Calculated properties

[PBE+D3(BJ)] hexagonal WMoTe4 (P-6m2, #187), neutral tellurium on the tungsten site, 24-atom cell, from the pure elements: energy of formation = 2.7 eV